First-principles data

Au2B (Pnnm) by SCAN+rVV10 => formation energy per atom 0.4 eV/atom
TaHfWMo (F-43m) by TM => formation energy per atom 0.0 eV/atom
Li4SrN2 (I41/amd) by PET-OMAD-S (machine-learned potential) => formation energy per atom -0.5 eV/atom
CsTlGeCl5Br (Imm2) by SevenNet-0 (machine-learned potential) => formation energy per atom -1.2 eV/atom
Ba2MgPd (R3m) by DFT-HSE06 (remark: doubtful: it includes the strain energy of another functional's geometry) => formation energy per atom -0.4 eV/atom
Cs2TeCl4Br2 (I4/mmm) by DFT (LDA) (remark: doubtful: it includes the strain energy of another functional's geometry) => formation energy per atom -1.5 eV/atom
CsLiI2 (P4/nmm) by PET-MAD-S 1.6 (machine-learned potential) => formation energy per atom -1.7 eV/atom
Pb3SrO4 (Cmmm) by DFT-PBEsol => formation energy per atom -1.4 eV/atom
Ti3TaO7 (C222_1) by SevenNet-l3i5 (machine-learned potential) => formation energy per atom -2.7 eV/atom
YTiZr (P3m1) by DFT-PBEsol => formation energy per atom 0.2 eV/atom
Ca2AlTaO6 (Fm-3m) by SevenNet-0 (machine-learned potential) => formation energy per atom -3.1 eV/atom
ZrTaV10 (C2/m) by DFT-r2SCAN => formation energy per atom 0.1 eV/atom
Sr2MgP2 (Cmc21) by DFT-PBEsol => formation energy per atom -1.1 eV/atom
Y4Te3Se5 (Fmm2) by DFT-HSE06 => formation energy per atom -1.6 eV/atom
TiIrGeSi (Cmmm) by DFT-PBEsol => formation energy per atom -0.4 eV/atom
BNbO4 (F-43m) by MS0 => formation energy per atom -2.7 eV/atom
SrIrNiP2 (I-4m2) by DFT-HSE06 => formation energy per atom -0.8 eV/atom
CsRbK2Au2Sb2 (Pm) by DFT-r2SCAN => formation energy per atom -0.6 eV/atom
TaMo2AlB8 (P6/mmm) by AM05 => formation energy per atom -0.4 eV/atom
TiIr2Ga (Fm-3m) by rev-vdW-DF2 => formation energy per atom -0.7 eV/atom
LaSi2TaO8 (I-4) by r2SCAN+rVV10 => formation energy per atom -3.1 eV/atom
V6Al2C (Immm) by DFT-r2SCAN => formation energy per atom -0.3 eV/atom
HgMoN2 (P6_3mc) by DFT (LDA) (remark: doubtful: it includes the strain energy of another functional's geometry) => formation energy per atom -0.2 eV/atom
IrPt (I4_1/amd) by DFT-HSE06 (remark: doubtful: it includes the strain energy of another functional's geometry) => formation energy per atom 0.1 eV/atom